DFT results

compound, symmetry, system, expt., functional, computed bandgap [eV]
Os4Sb4TeS3, P1, -, -, B3LYP, 2.10
rhombohedral Ca2Y2Au3, R-3m, -, -, DFT (r2SCAN), 0.00
ZnAl2O4 spinel, Fd-3m, -, -, AM05, 4.01
hexagonal RuRh3(0001) slab, P63/mmc, d_slab = 4.3 Å, -, hybrid DFT (HSE06), 0.00
monoclinic ZrSnPtS6, Cm, "atomically thin sheet, thickness 1 layer", -, r²SCAN+rVV10, 1.48
tetragonal Sc2As(101) slab, P4/nmm, d_slab = 13.9 Å, -, hybrid DFT (HSE06), 0.00
GeSi3, I-42d, -, -, hybrid DFT (HSE06), 1.09
tetragonal Ta2Ru3Al(101) slab, P4/mmm, d_slab = 11.8 Å, -, r²SCAN+rVV10, 0.00
monoclinic Mg4NbSbAs6, Cm, -, -, hybrid DFT (HSE06), 0.58
tetragonal LiO2Cl, P42/ncm, "atomically thin sheet, number of layers: 3", -, HSE06+D3, 4.56
tetragonal BaY4In5, P4/mmm, -, -, SOGGA, 0.00
rhombohedral chromium gallium carbide(11-20) slab, R-3m, d_slab = 7.1 Å, "bulk Cr2GaC (Cr2AlC type, P63/mmc): band gap 0 eV (a metal, no gap)", HSE12, 0.00
CaCoF4, I41/a, "(101) surface, 9.4 Å film", -, HISS, 6.36
monoclinic ZnSeF(100) slab, C2, d_slab = 6.8 Å, -, HSEsol, 2.21
Ga4N3P, -, "thin (11-20)-oriented layer, ~8 Å thick, indexed on the ordered crystal's axes, outermost P replaced by As", -, DFT (r2SCAN), 0.76
tetragonal YAu2(001) slab, I4/mmm, d_slab = 13.4 Å, -, HSEsol, 0.00